| compound | symmetry | system | method | V/N [Å³/atom] |
|---|---|---|---|---|
| VCaSe3 | Pnma, No. 62 | - | DFT-PBEsol | 20.9 |
| Sc2As2Se3Te3 | Pm, No. 6 | P = 4 GPa | SevenNet-l3i5 (machine-learned potential) | 24.7 |
| MoFe | Pm-3m, No. 221 | - | DFT-PBEsol | 13.1 |
| NiAg3 | P63/mmc | - | DFT-PBEsol | 15.1 |
| Pt2Hf2S3Se5 | P3m1, No. 156 | uniaxial strain ∥ [1-100]: -1% | r2SCAN+D3(BJ) | 22.3 |
| TaMoCo6 | I4mm | - | EAM (force field) | 12.3 |
| Zn3Mg2SSe4 | R3m, No. 160 | - | DFT-HSE06 | 23.6 |
| ZrHfSi4C6 | Cm, No. 8 | +1% (001) biaxial strain | DFT-r2SCAN | 12.2 |
| Bi3Ca8SbO2 | Amm2, No. 38 | - | MACE-MPA-0 (machine-learned potential) | 27.1 |
| GeSi10C5 | P3m1, No. 156 | P = 4 GPa | DFT-r2SCAN | 12.4 |
| Sr2UCdO6 | Fm-3m | - | DFT-r2SCAN | 15.5 |
| InTeS | P2_1/c, No. 14 | - | DFT-r2SCAN | 28.1 |